DFT results

## Ti3Co3Ge2Si (P-62m)
PBEsol results
magnetization M: 0.03 μB/atom

## FeCo3S8 (R-3), (0001) biaxial strain, ε = +1%
LDA results
magnetization M: 0.23 μB/atom

## CaFe2Ga6Al3 (P6/mmm)
PBE results
magnetization M: 0.00 μB/atom

## BaMn2As2 (I4/mmm), (001) biaxial strain, ε = -0.5%
LDA results
magnetization M: 0.00 μB/atom